Formula, Space group, System, Method, Lowest optical phonon frequency at Γ (imaginary shown as negative) [1/cm]
tetragonal PtRu, P4/mmm, "[001], [100] shear strain component = +1.12%", DFT (PBEsol), 163.0
cubic HgPtVLi, F-43m, -, DFT (LDA), 155.3
hexagonal Cu5Ag, P-62m, -, HISS, 87.74
tetragonal MoLaO4, I41/a, -, PET-OMat-S (machine-learned potential), -35.47
monoclinic AlCu8, C2/m, -, EAM (force field), 108.1
tetragonal PdFeP, P4/nmm, -, PET-OMat-S (machine-learned potential), 72.79
monoclinic Zn5SrSe6, C2/m, -, PET-OMat-S (machine-learned potential), -48.73
trigonal InSb4Se7, P-3m1, -, optPBE-vdW, 16.40